Simulation summary

With PBEsol+DMFT, we obtain for Hg substituting for Al in Ru2FeAl (P4/mmm) (1 in 8) a largest long-lived d-shell local moment in the paramagnetic state of 2.435 Bohr magnetons and a largest instantaneous d-shell magnetic moment of 2.707 Bohr magnetons.

Calculations on a neutral missing germanium atom (v_Ge) (5-fold site) in tetragonal Sr₂Pt₄AlGe₃ (P4̄m2, no. 115) (30-atom cell, from the pure elements) with r2SCAN yield a formation energy E_f of 1.77 eV.

Calculations on P substituting for S (site 2 of 2) in Zr3S2Se4 (P3m1) (12.5% P) with BEEF-vdW (remark: doubtful: the moment doesn't fit the electron count, so bands are partly filled on this k-mesh) yield a cell spin magnetic moment of 0.522 Bohr magnetons and a largest local magnetic moment (spin contribution) of 0.060 Bohr magnetons.

Calculations on Sc2Cu2Sn (Cmmm) with TM (remark: doubtful: it includes the strain energy of another functional's geometry) yield a formation energy from the elements of -0.45 eV per atom.

With PBEsol, we obtain for the (112̄0) face of rhombohedral Sc₂SeS (R3m, no. 160) (5.5 Å film) a surface formation energy of 1.22 J/m².

Calculations on a neutral missing nickel atom (v_Ni) (site 1 of 4) in tetragonal MgNi₉Ge₂ (P4/mmm, no. 123) (48-atom cell, from the pure elements) with PBEsol yield a formation energy E_f of 1.32 eV.

With r2SCAN+SOC, we obtain for a sheet of Hf3S4Te2 (C2/m) (1 layer) (remark: doubtful: it includes the strain energy of another functional's geometry) a formation energy from the elements of -1.51 eV per atom.

With PBEsol, we obtain for the (11-20) surface of SrCa2Mg2Ga2 (R-3m) (7.3 Å film) a surface formation energy of 0.76 J/m².

With r2SCAN, we obtain for a nitrogen atom occupying an oxygen lattice site (N_O) in tetragonal Fr₂VOF₅ (I4mm, no. 107) (1 in 4) a unit-cell parameter a of 6.420 Å, a unit cell dimension c of 9.419 Å and a relative change in volume per atom of 0.322 %.

With MACE-MPA-0 (machine-learned potential), we obtain for tetragonal AgBiOSe (P4/nmm, no. 129) a formation energy from the elements of -0.72 eV per atom.

Calculations on Lu substituting for Y in YCu3Al2 (Cmcm) (1 in 4) with r2SCAN yield a near-Fermi-level density of states (DOS, window half-width ≈ 0.4 eV) of 0.393 states/eV per atom.

Calculations on rhombohedral CaGe₂As₂ (R3̄m, no. 166) with MS-PBEl (remark: doubtful: it includes the strain energy of another functional's geometry) yield a formation energy from the elements of -0.41 eV per atom.

With MACE-MPA-0 (machine-learned potential), we obtain for the (11-20) surface of Sc4PtNi3 (R-3m) (6.7 Å film) a surface formation energy of 1.18 J/m².

With mBEEF, we obtain for a neutral missing hafnium atom (v_Hf) in hexagonal Hf₂Fe₃Sn (P6₃/mmc, no. 194) (36-atom cell) (remark: doubtful) a cell spin magnetic moment of 28.84 Bohr magnetons.

With r2SCAN, we obtain for a (100) slab of Fe₂Pd₃Ni (about 12 Å thick ({112} on the underlying tetragonal axes)) a calculated E_gap of 0.00 eV.

Calculations on the (100) face of monoclinic Sn₂Te₅ (C2/m, no. 12) (5.8 Å film) with LDA yield an E_vac − E_VBM of 4.74 eV.

With r2SCAN+rVV10, we obtain for the (001) face of tetragonal NiGe (P4/nmm, no. 129) (4.8 Å film) (remark: doubtful: the k-mesh, or the interpolation on it, may be too coarse) an E_vac − EF of 4.69 eV.

Calculations on the (010) face of orthorhombic BaPd₂Al₅ (Immm, no. 71) (11.0 Å film) with PBEsol yield a near-Fermi-level density of states (DOS, window half-width ≈ 0.2 eV) of 0.520 states/eV per atom.

With HSE06, we obtain for tetragonal MgCdZn₂S₄ (I4̄2m, no. 121) an electron effective mass m* of 0.21 m0.

With sX-LDA, we obtain for the (100) face of tetragonal Cs₄RhO₄ (I4/m, no. 87) (17.2 Å film) (remark: not the ground state) a calculated E_gap of 1.18 eV.

With SOGGA, we obtain for a sulfur atom occupying a nitrogen lattice site (S_N) (site 2 of 2) in triclinic Ga₆N₂PAs₃ (P1, no. 1) (1 in 4) a near-Fermi-level density of states (DOS, window half-width ≈ 0.4 eV) of 0.105 states/eV per atom.

With PET-OMat-S (machine-learned potential), we obtain for a tantalum atom occupying an yttrium lattice site (Ta_Y) in tetragonal Y₂IrPt₃Al₄ (P4̄m2, no. 115) (1 in 8) an energy of substitution of 3.10 eV.

With PBEsol, we obtain for monoclinic Cs₂Po₅ (C2/m, no. 12) a minimum optical phonon frequency ω_min at the Γ point (imaginary modes negative) of 24.36 cm^-1.

With HSE06, we obtain for the (110) face of monoclinic TaTe₂Br₂ (C2/m, no. 12) (11.1 Å film) a near-Fermi-level density of states (DOS, window half-width ≈ 0.2 eV) of 0.347 states/eV per atom.